Simulation summary

1. cubic MoVTa2 (space group No. 225): r2SCAN calculated energy gap 0.00 eV
2. Li2TiF6 (space group P-31m): DD-PBE0 calculated energy gap 9.19 eV